Computed values

Compound, Case, Theory, Remark, Binding energy Eb of the iridium 4f7/2 level with respect to the Fermi energy after calibration to one experimental line [eV], XPS chemical shift of Ir 4f7/2 from the substrate component [eV]
adsorbate-free Ir(111), "surface Ir atom (bonded to 9 Ir, and to C and Mo of the adsorbate; 0.2 Å above the adsorbate-free surface's top heavy atom) beside reacted Mo(CO)6 (split into C4MoO4 (on Ir) and 2 × CO (on Ir)), adsorbed at a surface density of 0.98 × 10¹⁴ per cm²", PBEsol ΔSCF on r2SCAN+rVV10 geometries, "its lab check passed, but had no case like this; other products may be lower", 60.64, -0.17